First-principles data

Nb2WReSe8 [Pmm2], neutral Re-on-Se antisite (site 4 of 4), 24-atom cell
functional: HSE12
total magnetic moment per cell: 1 μ_B
maximum site-projected spin moment: 0.692 μ_B

NiPdAu4Sn8 [C2/m]
functional: MACE-MPA-0 (machine-learned potential)
bulk modulus K: 73 GPa